Crystal; Symmetry; System; Method; Remark; Energy relative to the P3m1 order with 20% unlike pairs [meV/atom]
HgCd2MgTe4; P3m1, #156; P3m1 order with 40% unlike pairs; r2SCAN meta-GGA; -; -1.126
Al3Ga3In2As8; P3m1, #156; P3m1 order with 0% unlike pairs; GFN1-xTB (tight binding); -; 9.571
Ga4NP2As; P3m1, #156; P3m1 order with 30% unlike pairs; rMS-RPBEl; doubtful: it includes the strain energy of another functional's geometry; 0.365
Hg4MgS5; P3m1, #156; P3m1 order with 10% unlike pairs; optB88-vdW; doubtful: it includes the strain energy of another functional's geometry; -0.852
ZrHf2SiC4; P3m1, #156; P3m1 order with 40% unlike pairs; DFT (PBEsol); -; 1.607
Nb2ZrSi2C5; P3m1, #156; P3m1 order with 10% unlike pairs; HSE06 hybrid DFT; doubtful: it includes the strain energy of another functional's geometry; 0.712